RhPtGe (space group F-43m), (111) surface, slab: large; DFT-r2SCAN; H$_2$O adsorption energy using the regularized-restored SCAN (r²SCAN) functional -0.41 eV; NH$_3$ adsorption energy using the regularized-restored SCAN (r²SCAN) functional -0.72 eV; ΔE$_{ad}$(H$_2$O) − ΔE$_{ad}$(NH$_3$) from DFT with r²SCAN 0.31 eV
BiCr$_8$TiSn$_7$As$_7$O$_{48}$ (space group C2, #5); r2SCAN+U; volume per atom 10.5 Å^3/atom
Zr$_2$NbSi$_2$ (space group C2/m, #12); DFT-r2SCAN; formation enthalpy -0.77 eV atom⁻¹
ScH$_2$Br (space group R$\bar{3}$m, #166); DFT-r2SCAN; calculated minimum direct energy gap 0.63 eV
Ta$_4$Re$_4$C (space group P4/mmm, #123); DFT-r2SCAN; volume per atom 15.1 Å^3/atom
InCl (space group Pm-3m); r2SCAN+rVV10; bulk elastic modulus 30 GPa
Hf$_7$C$_5$Bi$_4$ (space group P$\bar{3}$m1, #164); DFT-r2SCAN; D$_{calc}$ 11.89 g/cm³; energy above the convex hull of competing phases -29 meV atom⁻¹; energy of cohesion 6.56 eV atom⁻¹; DOS at the Fermi level 0.20 per eV per atom
(001)-oriented NbRh$_3$Ga$_2$ surface (space group P2$_1$/m, #11); RPBE; RPBE adsorption energy of OH 0.47 eV
Sn$_3$SbI$_5$Cl$_4$ (space group P$\bar{1}$, #2); HSE06+D3; magnetic moment per atom 0.00 Bohr magnetons per atom
TlHfO(AsO4) (space group P41); DFT-r2SCAN; volume per atom 16.8 Å^3/atom
EuB$_2$O$_4$ (space group P2$_1$/c, #14); DFT-HSE06; calculated energy band gap 4.00 eV
Nb3Te2Br4 (space group P-1); r2SCAN+D4; exfoliation energy normalised by in-plane area 12.6 meV/Å^2